First-principles data

1. As1 B3 P1 Sb1 [Imm2]: MACE-MPA-0 (machine-learned potential) V/N 15 Å³/atom
2. Cr1 Se2 Ta1 Te2 [P-6m2]: PBEsol (remark: not the ground state) average DOS within approximately ±0.2 eV of the Fermi level 0.758 states/eV per atom, spin polarization near EF 38.29 %, largest local magnetic moment (spin contribution) 2.120 μ_B